Simulation summary

According to DD-PBE0 on HSE06 geometries, a defect pair of Nb on the Hf site and interstitial N in baddeleyite-type HfO2 (charge -1, spin 1/2, about C1 symmetry, nucleus: Hf with 7 O at 2.03 to 2.27 Å, 3.95 Å from the atom with the most spin) (remark: hardly checked against measurements for such a metal; this charge is never the stable one; the isotropic part lacks core polarization) has an isotropic component of the ¹⁷⁷Hf hyperfine tensor of 5.85 MHz and an axial part (A∥ − A_iso)/2 of the ¹⁷⁷Hf hyperfine tensor of 0.24 MHz.